First-principles data

r2SCAN meta-GGA run on tetragonal Sr₂Ag₂NiO₂Se₂ [I4/mmm] finished: number of electrons in occupied 4p states per Se atom = 5.1, selenium 4p band centre (filled states only, valence band top at zero) = -2.68 eV
r2SCAN meta-GGA run on triclinic Mg₂Ag₂Au₅ [P1̄] finished: ε_2^inter(3 eV) = 6.1, ε_2^inter(5 eV) = 4.1
r2SCAN meta-GGA run on rhombohedral Li₄Y₃US₈ [R3̄m] finished: average QTAIM atomic volume of Li = 4.0 Å^3, average QTAIM atomic volume of Y = 14.3 Å^3, average QTAIM atomic volume of U = 20.4 Å^3, average QTAIM atomic volume of S = 31.6 Å^3
r2SCAN+rVV10 run on tetragonal KTlCl₄ [I4₁/a] finished: G-modulus = 6.8 GPa, modulus of elasticity = 18.1 GPa, Poisson's coefficient ν = 0.33, mass density = 3.62 g/cm³, bulk modulus = 17.7 GPa, elastic anisotropy (universal index) = 0.52
r2SCAN meta-GGA run on SrCa3Cu2 [C2/m] finished: computed band gap = 0.00 eV
r2SCAN meta-GGA run on tetragonal Sc₄AgAl₃ [P4/mmm] finished: 400–700 nm absorption cross section per volume of a sphere in water in the small-particle limit = 17 μm²/μm³, 700–1350 nm absorption cross section per volume of a sphere in water in the small-particle limit = 4.5 μm²/μm³
r2SCAN meta-GGA run on Ba3Pd8In [R3m] finished: bare plasma frequency ω_pl = 2.56 eV, Fermi-surface rms average of v_F = 3.55 ×10⁵ m/s, interconnect figure of merit ρλ = 28.2 ×10⁻¹⁶ Ω m², ω_p,min = 2.36 eV, ω_p,max = 2.65 eV, ρ_0λ along the best axis = 26.7 ×10⁻¹⁶ Ω m²
r2SCAN meta-GGA run on rhombohedral Nb₃Mo₃Si₂ [R32] finished: spectral reflectance R(λ) at 450 nm = 57 %, spectral reflectance R(λ) at 550 nm = 59 %, spectral reflectance R(λ) at 633 nm = 57 %, spectral reflectance R(λ) at 650 nm = 57 %
r2SCAN+rVV10 run on monoclinic C₁₅H₁₈BrNO₄S [P2₁] finished: hull distance = 194 meV atom⁻¹, cohesion energy = 4.73 eV per atom, mass density = 1.62 g/cm³
r2SCAN+rVV10 run on monoclinic CaPa₂Se₆ [C2/m] finished: m*_h (11° off [101]) = 0.87 m₀, hole effective mass along the b axis = 1.2 m₀, m*_h (10° off [101̄]) = 4.0 m₀
r2SCAN meta-GGA run on BaMg6Ga4 [P-6m2] finished: barium electric field gradient (V_zz) = -1.03 ×10²¹ V/m², Ba quadrupolar asymmetry parameter η_Q = 0.00, magnitude of the Ba quadrupole coupling constant = 5.90 MHz, highest nuclear quadrupole resonance frequency of barium = 2.95 MHz
r2SCAN meta-GGA run on rhombohedral NaZn₄As₃ [R3̄m] finished: G-modulus = 29.8 GPa, modulus of elasticity = 74.4 GPa, Poisson's coefficient ν = 0.25, mass density = 5.23 g/cm³, bulk modulus = 46.2 GPa, elastic anisotropy (universal index) = 0.92
r2SCAN meta-GGA run on cubic HfFeRuSi [F4̄3m] finished: ΔH_f = -0.55 eV per atom
r2SCAN+U shifted to the HSE06 gap run on monoclinic Li₄CrTaO₆ [C2] finished: n(589 nm, E ⊥ ab) = 1.92, n_b(589 nm) = 2.01, index of refraction for a-polarized light (589 nm) = 2.02
r2SCAN+rVV10 shifted to the HSE06 gap run on C18H16O5 [P-1] finished: zero-frequency electronic refractive index = 1.81, electronic contribution to the dielectric constant = 3.27, n(589 nm) = 1.87, long-wavelength Δn = 0.424, Δn(589 nm) = 0.501, Abbe value = 16
r2SCAN meta-GGA run on orthorhombic Co₂RhAl₈ [Immm] finished: λ_dip (reflectance) = 600 nm, R_min at the reflectivity dip = 46 %
r2SCAN meta-GGA run on tetragonal La₂Pt₄Ga₃Sn [P4̄m2] finished: Pt–Ga nearest-neighbor distance = 2.48 angstrom, Pt–Sn nearest-neighbor distance = 2.64 angstrom, La–Pt nearest-neighbor distance = 3.36 angstrom
r2SCAN+rVV10 shifted to the HSE06 gap run on trigonal KCaScCl₆ [P3̄1c] finished: zero-frequency electronic refractive index = 1.66, electronic contribution to the dielectric constant = 2.76, n(589 nm) = 1.69, long-wavelength Δn = 0.014, Δn(589 nm) = 0.015, Abbe value = 38
r2SCAN+U shifted to the HSE06 gap run on ZnCoCr4O8 [F-43m] finished: direct-transition absorption onset at α = 10 × 10⁴ cm⁻¹ = 4.75 eV, direct absorption coefficient at 589 nm = 0.00 per μm, η_max of an ideal 0.5 μm thick solar cell (direct transitions only) = 0.0 %
r2SCAN meta-GGA run on orthorhombic Fe₃Rh [Immm] finished: ε_2^inter(0.5 eV) = 39, ε_2^inter(0.75 eV) = 37, ε_2^inter(1 eV) = 33, ε_2^inter(1.25 eV) = 29, ε_2^inter(1.5 eV) = 25, ε_2^inter(2 eV) = 21
r2SCAN+U run on orthorhombic CsMn₂V₂O₇Cl [Pma2] finished: V–O nearest-neighbor distance = 1.68 angstrom, Mn–O nearest-neighbor distance = 2.05 angstrom, Mn–Cl nearest-neighbor distance = 2.56 angstrom, Cs–O nearest-neighbor distance = 3.18 angstrom
r2SCAN meta-GGA run on orthorhombic CuInZrSe₂S [Cmcm] finished: m_e* (DOS) = 0.73 m₀, CB effective density of states at 300 K = 1.6e+19 per cm³, energy of the next conduction band above the lowest one = 0.06 eV, hole effective mass m_p* = 0.29 m₀, density of states effective mass of holes = 0.30 m₀, effective DOS N_v (T = 300 K) = 4.2e+18 per cm³
HSE06 hybrid DFT run on Fr2PtH6 [Fm-3m] finished: computed minimum direct energy gap = 4.87 eV, computed E_g^SOC = 4.82 eV, computed smallest direct gap including spin–orbit coupling (SOC) = 4.82 eV
r2SCAN+U+rVV10 shifted to the HSE06 gap run on KWCl6 [C2/c] finished: zero-frequency electronic refractive index = 2.14, electronic contribution to the dielectric constant = 4.58, n(589 nm) = 2.49, long-wavelength Δn = 0.076, Δn(589 nm) = 0.164, direct-transition absorption onset at α = 1 × 10⁴ cm⁻¹ = 1.50 eV